First-principles data

LiO7Rb4Sn2V (No. 160); HSE; theoretical direct band gap: 3.39 eV; theoretical band-gap energy (incl. SOC): 3.14 eV
GaGeTi (No. 129); r²SCAN (remark: the magnetic order is undecided); magnetization M: 0.1 μB/atom
alpha-quartz silicon(IV) oxide, H interstitial defect; derived from HSE06, and from the study of a defect (r2SCAN, against HSE06's band edges); ΔEf(H⁺) for EF at the donor level of hydrogen: 3.05 eV
N18O6Rb2Zr21 (No. 189); r²SCAN; magnetization M: 0.0 μB/atom
ordered NiAs0.5P0.5 (No. 14); r²SCAN; formation energy per atom: -0.4 eV per atom
TaTe2V3 (No. 12); GGA-PBEsol; density: 9.18 g/cm³; formation energy with respect to competing phases: 74 meV/atom; electronic density of states at the Fermi level N(EF): 0.58 per eV per atom
CN2ORbSc(001) (No. 129); r2SCAN+rVV10; ionization potential: 4.7 eV
ordered CaTe0.5S0.5 (No. 166); QSGW; QSGW direct band gap: 4.44 eV
indium(II) selenide (No. 156); r2SCAN+rVV10; formation energy per atom: -0.5 eV per atom [experimental value: InSe (phase not stated): formation enthalpy -28.2 kcal/mol, or -0.611 eV/atom (298 K, combustion calorimetry)]
Al3NiTa2 (No. 166); r²SCAN; density: 9.50 g/cm³; formation energy with respect to competing phases: 11 meV/atom; cohesive energy Ec: 5.74 eV per atom; electronic density of states at the Fermi level N(EF): 0.47 per eV per atom
Cu3Ta5 (No. 140); r²SCAN; magnetization M: 0.0 μB/atom
ordered MgTe0.5S0.5(010) (No. 62); r²SCAN; surface energy σ: 0.4 J/m^2
AsGaS2Zr2(001) (No. 115); r²SCAN; surface energy σ: 0.5 J/m^2
Ca2O7U2 (No. 227); r²SCAN; elastic shear modulus: 60 GPa; Young's modulus: 152 GPa
ZnB2O4 (I-4), (110) surface; r²SCAN; surface energy σ: 1.4 J/m^2
N21Na2Sb6Sc24 (No. 12); r²SCAN; cell volume per atom: 14 Å^3/atom